formula	space group	case	functional	remark	result	experimental value
α-quartz SiO2	-	interstitial boron atom, charge state +3	r²SCAN	such values missed their lab check; the frozen core may make Si's shifts 10 to 20% too large	Si 2p ΔBE (initial state, defective minus perfect crystal, 2-atom average at 2.4 Å from the defect center) 4.21 eV; silicon 2p initial-state core-level shift (CLS) in binding energy with respect to the pristine crystal, for the one atom with the lower value among 2 inequivalent types 3.0 Å from the center of the defect 3.11 eV; Si 2p BE(defective) − BE(pristine), initial state only, single atom, higher-valued of 2 kinds of site at 3.0 Å from the defect centre 3.17 eV; silicon 2p initial-state core-level shift (CLS) in binding energy with respect to the pristine crystal, for the one atom with the lower value among 2 inequivalent types 3.1 Å from the center of the defect 3.20 eV; Si 2p BE(defective) − BE(pristine), initial state only, single atom, higher-valued of 2 kinds of site at 3.1 Å from the defect centre 3.26 eV	-
wurtzite-phase Al0.75Sc0.25N in which 4.17% of the anions are replaced by carbon and 4.17% by oxygen	-	fully relaxed, single Al36Sc12C2N44O2 SQS	r²SCAN	the same calculation in r2SCAN+rVV10 missed its lab check	optical dielectric constant normal to the c-axis 4.81; ε_∞ parallel to c 5.19	-
gas-phase reaction Mo(C2Me2)(CO)5 → Mo(CO)5 + butyne	-	C2Me2: 2-butyne, butyne: 2-butyne	a collision-limit estimate on r²SCAN-D4//PBE0-D3(BJ)	not checked against measurements	upper-bound log10 k(p→∞) at 200 °C, with k in s⁻¹ 6.3; upper-bound log10 k(p→∞) at 300 °C, with k in s⁻¹ 8.4; upper-bound log10 k(p→∞) at 400 °C, with k in s⁻¹ 9.8	-
dissociative electron capture by gaseous AlCl(SH) to give Al(SH) + Cl⁻	-	-	B2GP-PLYP-D3(BJ)//ωB97X-D3(BJ)	not checked against measurements	thermochemical threshold at 0 K -0.21 eV	-
gaseous NbF5(C2H4)⁻	-	doublet, anion of: (ethylene)pentafluoroniobium	ωB97X-D3(BJ)	-	Nb partial atomic charge (Hirshfeld) 0.79 e; lowest Hirshfeld (stockholder) charge at any one fluorine centre -0.37 e; most positive Hirshfeld charge on a single F atom -0.31 e; Hirshfeld charge on the C2H4 ligand -0.10 e; unpaired spin population on niobium from Hirshfeld analysis 0.58; min. Hirshfeld spin on one F atom 0.00	-
one Rh atom on free-standing monolayer 1H-MoS2 with two S vacancies, one in each face and as close as they can be, at 2% biaxial tension	-	-	rev-vdW-DF2 on r²SCAN+rVV10 geometries	not checked against measurements; leaving the opening costs more	energy barrier for passing through the monolayer from the landing site 1.44 eV	-
hexagonal VSi2(10-13)	P6_222	outer planes as cut: V2/Si/Si2/V at depths of 0.0/0.3/0.6/0.9 Å	RPBE//rev-vdW-DF2	not checked against measurements	E_vac − E_F 3.64 eV	VSi2 (P6222): work function 3.2 eV (298 K)
a-InGaZnO4	-	O atom (bonded to 3 In and 1 Zn; 2.98 Å from the defect) at an O vacancy holding two H (charge +2; as one H on metal and a hydroxyl; the missing O was bonded to 1 In, 1 Ga and 1 Zn; nearest metals Ga at 1.8 Å, In at 2.4 Å, Zn at 2.5 Å, Zn at 3.0 Å and Ga at 3.6 Å)	HSE06 on r²SCAN geometries	such values missed their lab check; a learned potential made the glass	nuclear quadrupole coupling constant C_Q of ¹⁷O -3.58 MHz	-
B20 RuSi	-	interstitial chromium atom	DD-RSH-CAM	this charge state isn't settled	nearest-neighbour Cr–Si distance, charge state +3 2.18 angstrom; nearest-neighbour Cr–Si distance, charge state +2 2.18 angstrom	-
LaF3(0001) facet	-	ligand transfer F* + Al(CH3)3 → CH3* + AlF(CH3)2, which hands CH3 to a top La atom (originally bonded to 9 F), 1.33 nm² surface cell	rev-vdW-DF2//r²SCAN+rVV10	r2SCAN+rVV10 missed its lab check on barriers; a higher saddle may lie on the way; a lower path may exist; the ligand ends on another atom	overall energy barrier, desorption included (largest energy rise from any state to any later state) 2.09 eV	-
gas-phase dissociation SnHMe → SnMe + H	-	-	B2GP-PLYP-D3(BJ)//ωB97X-D3(BJ)	not checked against measurements	0 K bond dissociation energy 2.50 eV	-
B atom at the coherent Ir/Ru interface with Ir(111) ∥ Ru(0001)	-	solute replaces Ir, solute–interface distance 1.9 Å, concentration 1 atom per 0.77 nm², surface meshes matched 1:1, azimuthal rotation 0°, epitaxial strains in Ru of 0.5% and 0.5%	r²SCAN	not checked against measurements; an idealized interface, with no sites tried inside the Ru; the solute relaxes over 1 Å off that site	segregation energy relative to an interstitial site in bulk Ir (negative = favorable segregation) 0.97 eV	-
cubic W	Pm-3n	copper hopping between interstitial positions	RPBE on r²SCAN geometries	the same calculation in r2SCAN missed its lab check	highest saddle-point energy relative to the substitutional solute 5.14 eV	-
dissociation of SiHN(C(CH3)(NCH3))(CH3)* into Me-amd* and SiH* on the Ni-terminated δ-Ni2Si(100) surface (axes b < a < c)	-	Me-amd: N,N'-dimethylacetamidinate	RPBE//rev-vdW-DF2	not checked against measurements	energy change of the surface reaction, each species adsorbed on its own 0.20 eV	-
H/Si(111) at a coverage of one H on each first-layer Si	-	reaction Si-H* + AlCl3 → Si-AlCl2* + HCl (ligand exchange on a hydrogen-ended surface), 1.15 nm² supercell	r²SCAN+rVV10	its k-points omit Γ, so the gap may be too wide	E_LUMO − E_vac of the slab after reaction, with any gaseous byproduct removed -4.02 eV	-
SrTiO3 (amorphous)	-	reaction Ti-O + H2O → Ti-OH + H-O of one molecule with one Ti-O bond, at a representative 1.78 Å Ti–O bond, attacked Ti coordinated by 4 O, leaving O by 1 Ti and 3 Sr at 99°, 108° and 133° to the bond	PBE0-D3(BJ) on r²SCAN+rVV10 geometries	barely checked against measurements; a learned potential made the glass; other bonds change too; probably about 0.2 eV too low, to judge by coupled cluster on molecules; the search is unsure in glasses with a metal; includes the molecule's move from another atom, where it may react more easily; the attacked bond doesn't fully break	activation energy relative to the molecule's lowest-energy state next to the bond 1.19 eV	-
CH2NH adsorbed on the Al/Ni-terminated NiAl(110) surface	-	-	optB88-vdW//rev-vdW-DF2	the same calculation in rev-vdW-DF2 missed its lab check	ΔE_ads (negative for stable adsorption) -1.22 eV; E_form (ref. CH4(g), NH3(g), H2(g)) 1.13 eV	-
uncovered (110) face of molybdenum	-	surface Mo atom (bonded to 10 Mo, and to C of the adsorbate; level with the adsorbate-free surface's top heavy atom; one of 3 alike) beside reacted AlMe2(OiPr) (split into C4H10AlO (on Mo) and CH3 (on Mo)), surface concentration Γ = 0.89 nm⁻²	r²SCAN on r²SCAN+rVV10 geometries	other products may be lower	Q_Bader of Mo (ground state) 0.13 e; Q_Bader of Mo (final state, incl. core-hole charge) -0.31 e; difference between the highest and lowest initial-state Mo 3d5/2 shifts of like atoms 0.07 eV	-
reaction Ta((CH3)3CN)(N(CH3)2)(NH)* → Ta((CH3)3CN)(N(CH3)2)N* + H* on N-terminated ε-TaN(10-11)	-	-	optB88-vdW//rev-vdW-DF2	this method puts whole depositions too far uphill	energy change of the surface reaction, each species adsorbed on its own -0.48 eV	-
In_Ti defect 4.7 Å beneath the Si-terminated (111) surface of C54-TiSi2	-	lattice parameters a < b < c	BEEF-vdW on rescaled rev-vdW-DF2 geometries	the same calculation in rev-vdW-DF2 missed its lab check on pure metals; the clean surface is partly reconstructed	substitutional impurity formation energy (μ_In set by gaseous InH3 minus 3/2 H2, μ_Ti by bulk solid Ti) 2.38 eV	-
cubic IrAl	Pm-3m	anti-site disordering, long-range atomic order 0.91, ordered limit 1, random limit 0	GGA-PBEsol	a cell changed shape, which a film might not allow	minimum interatomic distance r_min for Al-Al pairs 2.49 angstrom; d_min(Al–Ir) 2.33 angstrom; minimum interatomic distance r_min for Ir-Ir pairs 2.60 angstrom	-
surface step (CH3)3CNH2* + O* → CH3C(CH2)(CH3)NH2* + OH* on the (0001) face of ruthenium	-	-	harmonic transition-state theory on r²SCAN+rVV10//rev-vdW-DF2	the same calculation in rev-vdW-DF2 missed its lab check on barriers	log10 of the forward rate coefficient in s⁻¹ per surface site at 200 °C, for unit coverages of the reactants -2.6; log10 of the forward rate coefficient in s⁻¹ per surface site at 300 °C, for unit coverages of the reactants 0.0; log10 of the forward rate coefficient in s⁻¹ per surface site at 400 °C, for unit coverages of the reactants 1.9; base-10 logarithm of the per-site reverse rate constant in s⁻¹ at 300 °C and unit coverages 3.6	-
Ni/Si-terminated NiSi(111) with adsorbed cyclo-CH(SiI3)CHCHCHCH	-	-	r²SCAN+rVV10//rev-vdW-DF2	the same calculation in rev-vdW-DF2 missed its lab check	ΔE_ads (negative for stable adsorption) -2.41 eV; reaction energy of formation from gaseous HI, SiH4, CH4 and H2 2.08 eV	-
uncovered (0001) face of cobalt	-	Si atom (in C6H18N3Si; bonded to 3 N, and to 3 Co of the surface) of reacted SiH(NMe2)3 (split into C6H18N3Si (on Co) and H (on Co)), surface concentration Γ = 1.19 nm⁻²	r²SCAN on r²SCAN+rVV10 geometries	other products may be lower	Q_Bader of Si (ground state) 2.20 e; Q_Bader of Si (final state, incl. core-hole charge) 1.75 e; number of electrons gained by the adsorbate on core-hole formation from Bader analysis, which overestimates the charge transfer 1.03	-
YAG (Y3Al5O12)	Ia-3d	Mo on Y's site	G₀W₀@r²SCAN + r²SCAN relaxation energies	less sure for a partly filled d or f shell; an unsure finite-size correction; the host's gap may be too narrow; not converged with the cell's size; not checked against measurements	(+2/+3) thermodynamic transition level above the valence band edge 1.09 eV	-
beta-Si3N4	P63/m	Re on Si's site, net spin 1 μB at charge -2 and 0 μB at charge -3	r²SCAN	one charge is never the lowest (negative U); such values missed their lab check	FWHM at 0 K of the luminescence from electron capture by a centre of charge -2 0.51 eV; emission linewidth at 0 K for hole capture by the -3 charge state 0.51 eV	-
V_O defect in amorphous In-Zn oxide, In/Zn = 1/3	-	number of atoms: 153, sample index: 7, Fermi level: CBM, reference: ½O2	r²SCAN	a learned potential made the glass; not checked against measurements; the neutral vacancy may ionise in a larger cell	formation energy of the energetically most favourable site, charge 0 2.13 eV	-
amorphous In-Ga-Zn oxide (In:Ga:Zn = 2:3:1)	-	In atom (neighbours O at 2.09, 2.12, 2.18, 2.19 and 2.26 Å; nearest metal Ga at 3.09 Å; 4.0 Å from the defect) at an O vacancy (charge +1; the missing O was bonded to 1 In, 2 Ga and 1 Zn; nearest metals Ga at 1.8 Å, Ga at 2.3 Å, In at 2.3 Å, Zn at 2.8 Å and Ga at 3.4 Å)	r²SCAN	a learned potential made the glass; this form is never the stable one in HSE06	integrated s spin density within the atom's PAW sphere 0.002 electrons; n_p↑ − n_p↓ within the atomic PAW sphere 0.000 electrons; spin-up minus spin-down d occupation in the atom's PAW sphere 0.000 electrons	-
HfO2 (amorphous)	-	one Ne atom	r²SCAN on r²SCAN+rVV10 geometries	not checked against measurements; a learned potential made the glass; in some cells the gas only turns or shifts at the saddle, or a lower path may be missing	permeation energy barrier ΔE_perm (top of the easiest pathway through the glass, with the free gas as zero), median value for 5 cells 3.05 eV	-
tetragonal MoSi2	I4/mmm	C11b phase, (001) equibiaxial tensile strain, relaxed along the plane normal	r²SCAN	-	minimum acoustic tensor eigenvalue ρv² under 12% biaxial strain 69.3 GPa	-
one Ru atom on a suspended graphene membrane with two adjacent carbon atoms missing	-	at the transition state for crossing the sheet	r²SCAN+rVV10	-	atom–sheet distance, measured from the sheet's mid-plane 0.00 angstrom; Ru Bader charge 0.81 e; Ru magnetic moment (Hirshfeld) 0.00 μ_B; net spin magnetization 0 μ_B; nearest-neighbor Ru–C distance 1.85 angstrom; E_def(sheet) 2.64 eV	-
Si28B6P4O75 model of BPSG with three B and two P for every 14 Si	-	reaction P-O + NH3 → P-NH2 + H-O of one molecule with one P-O bond, averaged over 3 representative bonds	rev-vdW-DF2 on r²SCAN+rVV10 geometries	the same calculation in r2SCAN+rVV10 missed its lab check on reaction energies; the glass is a bond-switching model	ΔE_rxn (vs. free molecule + empty glass, negative = favourable) 0.09 eV	-